When RhGe₂ (space group No. 225) is calculated with PET-OMAD-S (machine-learned potential), the compression modulus is 134 GPa.